With r2SCAN, we obtain for Rh3Zn2Sn [P-3m1] a V/N of 14.4 Å^3/atom.

With r2SCAN, we obtain for ScRuSbO6 [P42nm] a V/N of 11.4 Å^3/atom.